formula  symmetry  case  functional  remark  result
gallium(III) arsenide (GaAs)  -  Ta_Ga, q = +1, 1 unpaired spin, defect density 1e20 cm⁻³, without phonon-carrier scattering  HSE06 (partly with r2SCAN force constants) + T-matrix and Boltzmann transport  the same calculation in r2SCAN missed its lab check on dopants that give free carriers; the defect's scattering is probably a little low; leaves out scattering by the defect's spin or reorientation; from a small supercell, whose images affect the defect strongly; rough, as its distortion may be an artifact of one k-point; the force constants are rough  lattice thermal conductivity at 300 K (free paths limited by boundaries to 20 nm) 5.34 W/(m K); lattice thermal conductivity at 300 K (free paths limited by boundaries to 100 nm) 9.80 W/(m K); lattice thermal conductivity at 300 K (free paths limited by boundaries to 1000 nm) 15.6 W/(m K)
amorphous oxide of In and Ga in the atomic ratio 2:1  -  Ga atom (bonded to 5 O; 2.99 Å from the defect) at interstitial H (charge +1; as a hydroxyl; nearest metals In at 2.6 Å, In at 2.6 Å, In at 2.8 Å, Ga at 2.8 Å and Ga at 3.0 Å)  HSE06 on r2SCAN geometries  such values missed their lab check; a learned potential made the glass  quadrupole coupling C_Q of ⁷¹Ga 20.2 MHz
RuTi  Pm-3m  Nb diffusion via vacancies, Ti-site species + V_Ti pair, chemical-potential range cut off by elemental precipitation or spontaneous vacancies, stability against other compounds not imposed  PBEsol on r2SCAN geometries  the same calculation in r2SCAN missed its lab check; diffusion in real samples may be far faster  activation energy of diffusion with equilibrium vacancies (Ru-rich) 5.04 eV; activation energy of diffusion with equilibrium vacancies (Ti-rich) 6.55 eV
MeOH adsorbed on bare WC(0001), ending in W  -  non-dissociative adsorption, θ = 1.14 nm⁻²  RPBE  the same calculation in r2SCAN+rVV10 missed its lab check  adsorption energy (negative if bound) -0.34 eV
amorphous oxide of Ga and Zn in the atomic ratio 5:1  -  O atom (bonded to 2 Ga and 1 Zn; 3.79 Å from the defect) at interstitial H (charge -1; as a hydroxyl; nearest metals Ga at 2.4 Å, Ga at 2.5 Å, Zn at 2.8 Å, Ga at 2.9 Å and Ga at 3.0 Å)  r2SCAN meta-GGA  not checked against measurements; a learned potential made the glass; metals trap two of the electrons; includes a lasting rearrangement of the glass; without the cell's charged background, about 0.2 eV higher per unit of positive charge; with the core hole its sign may differ  initial-state O 1s binding-energy shift (relative to its element's mean in the defect-free film) 0.08 eV; initial-state O 1s binding-energy shift (relative to the same atom without the defect) 0.10 eV
Al vacancy near the interface of Si₃N₄ on the polar faces of Al₀.₂₅Ga₀.₇₅N  -  d = 5.8 Å from interface 1 on the Al₀.₂₅Ga₀.₇₅N side, metal-polar Al₀.₂₅Ga₀.₇₅N (0001) contacting Si₃N₄, 4×N coordination  HSE06 hybrid DFT  one site in one model  net spin moment (charge state 0) 3 μB; shortest distance across the vacancy, N-N (charge state 0) 3.35 Å; largest Hirshfeld spin of one atom, on N (charge state 0) 0.69 μB
N on O's site near the interface of amorphous Al2O3 on amorphous InGa3Zn2O8  -  1.8 Å into the amorphous Al2O3 from interface 1, at a site bonded to 2 Al + 1 Ga  TASK  one site in one model; the same calculation in HSE06 missed its lab check  effective correlation energy U (charge 0) 0.98 eV
one Zr atom on free-standing monolayer 1H-MoSe2 with a vacancy of one Mo and three of its Se neighbours (cut from the upper face)  -  where it lands from below  r2SCAN+rVV10  -  Bader charge of Zr 1.57 e; Hirshfeld moment of Zr 0.00 μB; net spin moment 0.0 μB; shortest Zr-Se distance 2.61 Å; shortest Zr-Mo distance 2.88 Å
free-standing wurtzite (P6_3mc) GaN(0001) slab with 7 cation layers  -  2×2 cell, 3 OH⁻ on the positive face and 3 H⁺ on the negative face, 1 Sc substituting Ga per 35 Å² cell, dopants in the outermost cation layer of the positive face  one-shot HSE06 on r2SCAN+rVV10 orbitals and geometries  the same calculation in r2SCAN+rVV10 missed its lab check  segregation energy from the film's middle (negative if favorable) -2.082 eV per Sc
bare (111)-oriented platinum surface  -  ordered monolayer of the phosphonic acid C12H27O3P (R-PO(OH)2 → RPO3H* + ½ H2, R = dodecyl), Γ = 3.75 molecules nm⁻², 1/cell  r2SCAN+rVV10 on rev-vdW-DF2 geometries  not checked against measurements  reaction energy per molecule (from the uncoated surface and the gas, negative if favourable) -2.00 eV; work function of the uncoated surface 5.84 eV
bixbyite indium(III) oxide  Ia-3  nearest-neighbor V_In–Zn_In pair, at In sites with 6 O neighbors (average 2.18 Å) and 6 O neighbors (average 2.19 Å), spin moment 4 μB in the +2 charge state and 3 μB in the +1 charge state  HISS  the same atoms are lower as another defect; the spin is unsure; the host itself traps this carrier about as well; this method missed its lab check  transition level above valence band (+2/+1) 0.96 eV; transition level below conduction band (+2/+1) 2.59 eV
otherwise Cl-passivated Si(001)-(2 × 1) surface  -  reaction P(SiH3)3(g) → P(SiH3)2* + SiH3* (dissociative adsorption) at the two atoms of one dimer (bare Si and bare Si), 2.36 nm² surface cell  r2SCAN+rVV10  this method missed its lab check on barriers  activation barrier (from the adsorbed state) 0.29 eV; transition-state energy (relative to the separated reactants) -1.07 eV; reverse barrier 1.18 eV; overall barrier (largest rise from any state to a later one) 0.29 eV
hexagonal lanthana  P-3m1  nearest-neighbor V_La–F_O pair, charge -3, spin 1/2, on the O site with 4 La at a mean 2.39 Å, about Cs symmetry, nucleus: La with 7 O at 2.37 to 2.80 Å, 3.86 Å from the atom with the most spin  DD-PBE0 on HSE06 geometries  hardly checked against measurements for such a metal; the orbital term is left out, and may be large; the isotropic part lacks core polarization  isotropic ¹³⁹La hyperfine coupling a -10.7 MHz; axial ¹³⁹La hyperfine coupling b (A∥ = a + 2b) 4.30 MHz
hydroxylated β-Ga₂O₃(010) (5.8 terminal OH/nm², 5.8 bridging OH/nm²)  -  band of the antisymmetric Ga-O stretch of OH bonded to two Ga (mixed with the Ga-O stretch of OH bonded to Ga; 8 modes per cell), 1.4 nm² supercell  DFT (PBEsol)  such values missed their lab check in r2SCAN+rVV10; less sure, as it couples to atoms that were held  harmonic wavenumber (intensity-weighted mean) 574 cm-1
protonolysis reaction HfH₂(CH₃O)₂(g) + H₂(g) → HfH₃(CH₃O)(g) + CH₃OH(g)  -  -  ωB97M-V//ωB97X-D3(BJ)  -  Eckart tunneling factor at the highest transition state (100 °C) 1; Eckart tunneling factor at the highest transition state (200 °C) 1; Eckart tunneling factor at the highest transition state (300 °C) 1; Eckart tunneling factor at the highest transition state (400 °C) 1
amorphous Ga-Zn oxide (Ga:Zn = 1:5)  -  O atom (bonded to 1 Ga and 2 Zn at 1.85 to 2.05 Å), defect-free, quenched sample 4  r2SCAN with semicore states  such values missed their lab check; a learned potential made the glass  quadrupole coupling C_Q of ¹⁷O 4.12 MHz
amorphous phase of SnO₂  -  reaction Sn-O + H2O → Sn-OH + H-O of one molecule with one Sn-O bond, local geometry of one bond selected for a low transition state: length 2.05 Å, Sn–O–Sn angles involving it 106° and 126°, 5 O nearest neighbours at the attacked Sn, 3 Sn at the leaving O  r2SCAN+rVV10  this method missed its lab check on reaction energies; a learned potential made the glass; other bonds change too; the search is unsure in glasses with a metal; the attacked bond doesn't fully break  reaction energy (from the free gas and the empty glass, negative if favourable) -0.92 eV
aluminum nitride (AlN)  -  Pd_Al, charge -1, spin 1, about Cs symmetry, nucleus: Al with 4 N at 1.85 to 1.91 Å, 3.09 Å from the atom with the most spin, mean of 2 alike  DD-PBE0 on HSE06 geometries  -  quadrupole coupling eQVzz/h of ²⁷Al -4.54 MHz; net spin on the atom (in its Voronoi cell) 0.003 electrons
an extra Ir atom in amorphous AlN  -  Fermi level at mid-gap  r2SCAN+rVV10 on r2SCAN geometries  not checked against measurements; a learned potential made the glass  most stable charge state 0.00 e
gaseous Mg(OH)(dmap)  -  name: (1-dimethylamino-2-propoxo)(hydroxo)magnesium  PBE0-D3(BJ)//ωB97X-D3(BJ)  not checked against measurements  vertical ionization energy 8.51 eV; adiabatic ionization energy (the cation is rearranged) 7.84 eV
4H-SiC(0001) with H on all other sites  -  reaction SiH3CH3(g) → SiH2CH3* + H* (dissociative adsorption) at two neighbouring top atoms (bare Si and bare Si), surface cell area 0.98 nm²  r2SCAN+rVV10  -  length of the new Si-Si bond in the product 2.41 Å; length of the new H-Si bond in the product 1.49 Å
gallium(III) nitride (GaN)  -  nearest-neighbor Mn_Ga–In_Ga pair, charge 0, spin 2, about Cs symmetry, nucleus: Ga with 4 N at 1.94 to 1.95 Å, 3.15 Å from the atom with the most spin, mean of 2 alike  PBEsol on HSE06 geometries  the isotropic part lacks core polarization  isotropic ⁶⁹Ga hyperfine coupling a 19.4 MHz; axial ⁶⁹Ga hyperfine coupling b (A∥ = a + 2b) 0.99 MHz
ordered Hf₀.₅Zr₀.₅O₂  Pc  nearest-neighbor W_Hf–C_O pair, polar orthorhombic phase, Hf and Zr in alternate (001) planes, charge +1, spin 1/2, on the O site with 2 Hf and 1 Zr at a mean 2.11 Å, about C1 symmetry, nucleus: O with 2 Hf at 2.03 to 2.17 Å and 1 Zr at 2.15 Å, 2.7 Å from the atom with the most spin  HSE06 hybrid DFT  this charge is never the stable one  principal ¹⁷O hyperfine value (smallest in size) -5.56 MHz; principal ¹⁷O hyperfine value (middle in size) -5.57 MHz; principal ¹⁷O hyperfine value (largest in size) -17.2 MHz; core-polarization part of the isotropic ¹⁷O hyperfine coupling 3.01 MHz
amorphous phase of GeSe₂  -  reaction Se-Se + HCl → Se-Cl + H-Se of one molecule with one Se-Se bond, typical single bond, r = 2.35 Å, attacked Se (1 Se, 1 Ge), leaving Se (1 Se, 1 Ge, 99° to the bond)  PBE0-D3(BJ) on r2SCAN+rVV10 geometries  barely checked against measurements; a learned potential made the glass; other bonds change too; probably about 0.2 eV too low, to judge by coupled cluster on molecules  transition-state energy (relative to the free gas and the empty glass) 1.35 eV; activation barrier (from the molecule's lowest state beside the bond) 1.85 eV
a-In–Ga–Zn–O with cation ratio In:Ga:Zn = 5:1:6  -  interstitial H (charge 0; as H on metal; nearest metals Zn at 1.7 Å, Zn at 2.0 Å, Zn at 2.5 Å, In at 2.6 Å and Zn at 3.0 Å)  HSE06 hybrid DFT  not checked against measurements; a learned potential made the glass; the structure isn't a minimum in HSE06  energy relative to the mean of the two neighbouring charge states (positive if this form is never stable, counting only the hydride at -1) 2.30 eV
amorphous oxide of In and Ga in the atomic ratio 1:5  -  O atom (neighbours Ga at 1.78 Å (which has 4 O), Ga at 1.85 Å (5 O), Ga at 2.03 Å (5 O)), quenched sample no. 3, free of defects, convolved with a 1 eV broadening function, energies calibrated on the observed peak of ZnO  LAK with a full core hole on r2SCAN geometries  not checked against measurements; a learned potential made the glass  peak cross-section of the O K-edge absorption (1st of 4 peaks) 1.06 Mb; peak cross-section of the O K-edge absorption (2nd of 4 peaks) 0.84 Mb; peak cross-section of the O K-edge absorption (3rd of 4 peaks) 0.70 Mb; peak cross-section of the O K-edge absorption (4th of 4 peaks) 0.43 Mb
tungsten (W)  Im-3m  periodically ordered alloy containing 1 Te_W per 16 W lattice sites, uncharged W₁₅Te ordered cell, symmetry Pm-3m, pulled along [100] under uniaxial stress  DFT (PBEsol)  -  true tensile stress (at 13.8% tensile strain) 22.7 GPa; true tensile stress (at 15% tensile strain) 22.6 GPa; true tensile stress (at 15.6% tensile strain) 22.3 GPa; true tensile stress (at 16.2% tensile strain) 21.6 GPa; true tensile stress (at 17.5% tensile strain) 19.8 GPa
model of the nitrided Si(001)–SiO₂ interface  -  Si atom (bonded to 1 O at 1.66 Å, 1 S at 2.12 Å and 2 Si at 2.34 to 2.35 Å; bonded to the added S; 1.2 Å into the Si from the interface) at a regular Si-Si bond with added S (charge 0; 0.9 Å into the Si from the interface) in a stack  r2SCAN ΔSCF on HSE06 geometries  atoms' shifts narrowly missed their lab check; one small model of the interface; the frozen core made Si's shifts 12% too large in test molecules  core-level Si 2p binding-energy shift (relative to the mean line inside the Si without the defect) 1.50 eV
O at the Σ5 (001) twist grain boundary in fcc Rh  -  one solute atom per 0.72 nm²  RPBE  the same calculation in r2SCAN missed its lab check  segregation energy from an interstitial site in bulk Rh (negative if bound) (most stable site) -1.27 eV
a-SiO₂ (4.1 OH/nm²)  -  band of the bend of OH bonded to Si (mixed with the Si-O stretch of OH bonded to Si; motion of the slab's own bonds; one mode per cell) at the reacting site after the step O-H* + SiH2I2 → O-SiH2I* + HI, 1.5 nm² supercell  DFT (PBEsol)  such values missed their lab check in r2SCAN+rVV10; one small patch, and a learned potential made the glass; the product may have lower forms  harmonic wavenumber 944 cm-1
aqueous equilibrium [Bi(C2H5NO2)(OH)(H2O)3]²⁺ + C2H4NO2⁻ ⇌ [Bi(C2H4NO2)2(H2O)4]⁺  -  ligand, in any protonation state: glycinate  PBE0-D3(BJ)/SMD//B3LYP-D4 with 12 explicit outer waters  the same calculation in ωB97M-V/SMD missed its lab check; the method's mean absolute error on like measurements is 3.3 log units  log10 of the binding constant at 25 °C 7.7
m-zirconium dioxide  -  Y_Zr, charge +1, spin 1, about C1 symmetry, nucleus: O with 2 Zr at 2.17 to 2.20 Å and 1 Y at 2.37 Å, with the most spin  r2SCAN on HSE06 geometries  a lower, rearranged state exists  quadrupole coupling eQVzz/h of ¹⁷O -12.7 MHz; net spin on the atom (in its Voronoi cell) 0.715 electrons